| compound | case | theory | remark | result |
|---|---|---|---|---|
| SiO2 (amorphous, surface OH: 4.1 nm⁻²) | band of the antisymmetric C-H stretch of CH3 bonded to Si (4 modes per cell) at the reacting site before the step O-H* + O-SiMe2(NMe2)* → (O)2SiMe2* + HNMe2 (earlier: SiMe2(NMe2)2 binds at O-H and loses NMe2 as HNMe2), 1.5 nm² cell | rev-vdW-DF2 | one small patch, and a learned potential made the glass | average length of the stretching bonds 1.102 Å |
| Si(110) surface with all other sites capped by H | band of the Si-H stretch of SiH bonded to three Si (4 modes per cell) at the reacting site after the step SiHCl3(g) → SiCl3* + H* (at two bonded surface atoms (bare Si and bare Si)), 1.3 nm² cell | r2SCAN+rVV10 | the product may have lower forms | average length of the stretching bonds 1.490 Å; Cartesian harmonic force constant k coupling the two atoms along their bond 16.1 eV/Å² |